DFT results

Compound	Space group	Case	Theory	Remark	Result
bare Ru(0001)	-	reaction Ru(EtCp)2 → C14H17Ru* + H* (by C-H scission; Ru(EtCp)2 = bis(ethylcyclopentadienyl)ruthenium) at a full inhibitor layer of benzenethiol (bound by PhSH → C6H5* + S* + ½ H2; 1.9 per nm²), 1.57 nm² cell	r²SCAN+rVV10	an unconfirmed saddle; the inhibitors move aside, over an unknown barrier	C–H distance between the reacting atoms in the transition state 1.58 angstrom; H–Ru distance between the reacting atoms in the transition state 1.78 angstrom; C–Ru distance between the reacting atoms in the transition state 2.07 angstrom
amorphous Si3N4, surface groups: 4.3 NH2/nm² + 4.3 NH/nm²	-	tetrakis(tert-butoxo)hafnium adsorbed on a full inhibitor layer of acetylacetone (enol) (bound by Hacac + NH2* → C5H7O2* + NH3; 3.4 per nm²), less one molecule per cell,, 1.16 nm² cell	transition-state theory on rev-vdW-DF2//r²SCAN+rVV10	not checked against measurements; crowded by its periodic images; one patch of a glass that a learned potential made; the slab has a lower form; with estimated vibrations	Ea(molecular desorption, 250 °C) in the Arrhenius rate law 1.20 eV; log10 of the rate coefficient for molecular desorption in s⁻¹ at 150 °C 9.7; log10 of the rate coefficient for molecular desorption in s⁻¹ at 250 °C 12.4
Si(111) covered by 1 ML H (one per top Si atom)	-	etch step (*Si)2SiCl2 + Cl(g) → (*Si)SiCl3 + *Si• (Cl• breaking the Si-Si back bond; once the site has reacted with 1 HCl), 1.15 nm² cell	HSE06-D3(BJ)//r²SCAN+rVV10 with a ωB97M-V cluster correction	not checked against measurements; the path was followed in a higher electronic state; without the halogen atom's spin-orbit coupling	reaction energy referenced to the separated reactants -1.70 eV
amorphous InGaZnO4 quenched at 270 K/ps	-	O atom (bonded to 2 In and 2 Zn; to 2 In and 1 Zn without the defect; 2.51 Å from the defect) at interstitial H (charge -1; as H on metal; nearest metals Zn at 1.7 Å, In at 2.0 Å, Zn at 2.1 Å, Ga at 2.7 Å and Ga at 3.4 Å)	HSE06 on r²SCAN geometries	such values missed their lab check; a learned potential made the glass; usually not the lowest form at this charge	¹⁷O C_Q 2.62 MHz
α-cristobalite SiO2(101) surface with 4.9 single silanol groups per nm²	-	C atom (in a molecule with no bond to the surface; bonded to 3 H and Si; one of 3 alike) of intact adsorbed SiMe3(NMe2), coverage 0.61 per nm²	r²SCAN ΔSCF on r²SCAN+rVV10 geometries	not checked against measurements	C 1s core-electron binding energy (CEBE) relative to that of C with 3 H and one Si as bonded neighbours in the free Me3SiNMe2 molecule 0.06 eV; initial-state C 1s binding-energy shift vs. C bound to 3 H and Si in gas-phase (dimethylamino)trimethylsilane (DMATMS) 0.71 eV; final-state (relaxation) part of the C 1s binding-energy shift vs C bound to 3 H and one Si in gaseous (dimethylamino)trimethylsilane -0.65 eV
free-standing monolayer GeS (puckered)	-	-	G₀W₀@r²SCAN	-	calculated Eg 3.44 eV
clean W(110) surface	-	MoOF4 adsorbed on a full inhibitor layer of acetylacetone (enol) (bound by Hacac → C5H7O2* + ½ H2; 2.7 per nm²), less one molecule per cell,, 1.48 nm² cell, gas at 10 Pa	transition-state theory on r²SCAN+rVV10	not checked against measurements; with estimated vibrations	log10 θeq of the intact molecule at 400 °C, neglecting reactions 0.0
clean Pt(111) surface	-	one impact of a neutral 14.3 eV Xe atom, incident at 45° from the normal, on a line that passes 1.63 Å from Pt at the top and 1.95 Å from Pt at the top, slab at 0 K	r²SCAN molecular dynamics	one trajectory, not a mean	maximum penetration depth of Xe below the topmost surface atom (negative if above it) -1.50 angstrom; distance of closest approach between the projectile and any Pt atom 2.13 angstrom; maximum recoil energy Er,max of Pt slab atoms 2.40 eV
In-Ga-Zn oxide (amorphous, 3:1:1 metal atomic ratio)	-	O atom (bonded to 1 In, 1 Ga and 1 Zn at 1.88 to 2.06 Å), defect-free, quenched sample 1	LAK on r²SCAN geometries	such values missed their lab check; a learned potential made the glass	¹⁷O C_Q 2.79 MHz
OH-terminated amorphous Al2O3 (7.2 OH nm⁻²)	-	tricarbonyl(trimethylenemethane)ruthenium adsorbed on a full inhibitor layer of acetic acid (bound by AcOH + OH* → C2H3O2* + H2O; 5.4 per nm²), 1.11 nm² cell	r²SCAN+rVV10	not checked against measurements; one patch of a glass that a learned potential made; the reference layer relaxed to a lower form; the slab has a lower form	adsorption energy of the intact molecule, negative when bound -0.55 eV
ScBr3* + AlI2* → AlBrI2* + ScBr2* on Al3Sc(111) (Al/Sc termination)	-	-	rev-vdW-DF2	this method missed its lab check; the barrier may be too low, as DFT didn't follow the whole path; the top lies below the separated reactants or products	transition-state energy relative to the separately adsorbed reactants 0.47 eV
Al-Mo compound Al8Mo3	C2/m	hop of a host Mo atom into an adjacent Mo vacancy, 3.68 Å jump with fractional vector 0.09, 0, -0.34, from the 2a Mo site to the 4i Mo site, cell with β = 101°	r²SCAN + a wind-force scattering model	this method missed its lab check; the scattering model may not suit this case; may be far off, as the crystal has few carriers; another atom leaves its site on the way; the calculated sign isn't robust; its sign is often wrong in transition metals	electromigration wind-force coefficient K, Z*_wind × ρ, with j parallel to the jump vector (negative = force in the direction of electron flow) 612 μΩ-cm